crystal & theory & remark & formation energy E$_f$ with respect to gaseous CH$_4$, NH$_3$ and H$_2$ [eV] \\
\hline
CHNH$_2$/Al$_3$Ta(110) (Al-terminated) & optB88-vdW//rev-vdW-DF2 & the same calculation in rev-vdW-DF2 missed its lab check & 1.27 \\